Simulation summary

CaHOF(100) slab (space group No. 31), 7.0 Å slab by HSE06 => E_vac − E_VBM 7.22 eV
YSeO3F(010) slab (space group No. 11), 14.0 Å slab by HISS => E_vac − E_VBM 8.08 eV